Simulation summary

According to scalar-relativistic MP2, a free pair of neutral chlorine and molybdenum atoms (lowest electronic state found, head-on collision, vs. center-of-mass energy) (remark: not checked against measurements) has a distance of closest approach (at 1000 eV) of 0.547 Å and a distance of closest approach (at 3000 eV) of 0.3746 Å. According to HSE06 on r²SCAN geometries, a Ga atom (neighbours O at 1.80, 1.81, 1.84 and 1.88 Å; nearest metal In at 2.99 Å; 2.21 Å from the defect) at an O vacancy (charge +2; the missing O was bonded to 3 In and 1 Ga; nearest metals In at 2.0 Å, Ga at 2.2 Å, In at 2.4 Å, In at 2.8 Å and Zn at 3.5 Å) in low-density amorphous structure of InGaZnO4 at 4.75 grams per cubic centimetre (remark: such values missed their lab check; a learned potential made the glass) has a quadrupole coupling C_Q of ⁷¹Ga of 11.9 MHz and a field-gradient asymmetry η of 0.68. According to PBEsol + transition-state theory with r²SCAN vibrations, NiSi (No. 62) (0.2 at.% Ni-rich) (remark: the same calculation in r2SCAN missed its lab check on diffusion in compounds; a lower path may exist) has a Arrhenius activation energy at 300 °C of the net-transport (not tracer) diffusivity of whole formula units (along c) of 2.33 eV, a log10 of the net-transport (not tracer) diffusivity of whole formula units in cm²/s at 100 °C (along c) of -33.4, a log10 of the net-transport (not tracer) diffusivity of whole formula units in cm²/s at 300 °C (along c) of -22.4 and a log10 of the net-transport (not tracer) diffusivity of whole formula units in cm²/s at 400 °C (along c) of -19.3. According to DFT-PBEsol, anatase TiO2 ((100) film at -0.5% biaxial strain, space group Imma, the ideal anatase cell's axes) (remark: the same calculation in PBEsol on the r2SCAN+rVV10 structure missed its lab check) has an optical permittivity along a of 6.81, an optical permittivity along b of 6.92 and an optical permittivity along c of 6.27. At the r²SCAN+rVV10 level, the reaction SiCl2(g) → SiCl2* (addition to dangling bonds; the Si atom bridges the two sites) at two neighbouring rebonded atoms at a step's foot (bare Si and bare Si) on otherwise H-covered Si(001)-2×1 with rebonded SB steps (4.73 nm² cell) shows a length of the new Si-Si bond in the product (shorter of two) of 2.40 Å and a length of the new Si-Si bond in the product (longer of two) of 2.40 Å. At the DFT (r2SCAN) level, V_O–H complex near the a-HfO2/a-In2O3 interface (distance from interface 1 into the amorphous In2O3: 1.3 Å) (remark: one site in one model; shallow levels aren't counted; the passivant doesn't stay bonded at the defect; its depth differs with its charge) shows a stable charge across the gap of amorphous In2O3 of 3 e. At the rev-vdW-DF2 level, solid Al2(C2H7N2)2(Me)4 (C2H7N2 has SMILES CN(C)[NH-]) (molecular crystal, space group P-1, 1 formula unit per primitive cell, hypothetical packing copied from the Ga analogue) shows a mean Al-C bond length of 1.975 Å, a mean Al-N bond length of 1.980 Å, a shortest intermolecular C-H contact of 2.88 Å, a shortest intermolecular C-C contact of 3.47 Å and a shortest intermolecular H-H contact of 2.34 Å. According to PBEsol ΔSCF on r²SCAN+rVV10 geometries, a C atom (in C6H5CoO; bonded to O and Co, and to Ir of the surface) of the adsorbed product of the step CoCp(CO)2 → Co(C5H5)(CO)* + CO* on pristine Ir(111) (θ = 0.98 nm⁻²) (remark: its lab check passed, but had no case like this; the product may have lower forms) has a core-level C 1s binding energy (from the Fermi level, calibrated to one measured line) of 285.74 eV. According to B2GP-PLYP-D3(BJ)//ωB97X-D3(BJ), the gas-phase DEA reaction CF3CHFCF3 + e⁻ → CF3CHFCF2 + F⁻ (parent molecule: 1,1,1,2,3,3,3-heptafluoropropane) (remark: not checked against measurements) has a thermochemical threshold energy at 0 K of 1.83 eV. At the HSE06 (partly with r²SCAN force constants) + T-matrix and Boltzmann transport level, interstitial Fe in 4H-SiC (P63mc) (4H polytype, charge -2, no free-carrier scattering, 1e20 defects/cm³, averaged over directions) (remark: the same calculation in r2SCAN missed its lab check on dopants that give free carriers; the defect's scattering is probably a little low; from a small supercell, whose images affect the defect strongly) shows a reduction of the lattice thermal conductivity at 300 K of 56 % and an added thermal resistivity at 300 K of 2.7 m K/kW. According to scalar-relativistic r²SCAN, a free pair of neutral krypton and rubidium atoms (in the lowest electronic state located) has a highest occupied orbital energy (2.2 Å apart) of -2.31 eV, a highest occupied orbital energy (2.4 Å apart) of -2.29 eV, a highest occupied orbital energy (2.6 Å apart) of -2.29 eV, a highest occupied orbital energy (2.8 Å apart) of -2.29 eV, a highest occupied orbital energy (3 Å apart) of -2.31 eV and a highest occupied orbital energy (3.25 Å apart) of -2.33 eV. At the transition-state theory on rev-vdW-DF2//r²SCAN+rVV10 level, the reaction N-H* + AlMe2(OiPr) → N-AlMe2* + iPrOH (AlMe2(OiPr) = isopropoxodimethylaluminium) on a-Si3N4 surface bearing 4.3 NH2 groups and 4.3 NH groups per nm² (cell footprint 1.16 nm², gas pressure set to 10 Pa) (remark: this method missed its lab check on sticking probabilities; a lower path may exist; its edge-sharing tetrahedra may be unusually reactive; one patch of a glass that a learned potential made; the slab has a lower form) shows a log10 of the net rate per site in s⁻¹, ignoring competing reactions (150 °C) of 4.2, a log10 of the net rate per site in s⁻¹, ignoring competing reactions (250 °C) of 4.3, a log10 of the net rate per site in s⁻¹, ignoring competing reactions (350 °C) of 4.3 and a log10 of the net rate per site in s⁻¹, ignoring competing reactions (450 °C) of 4.0.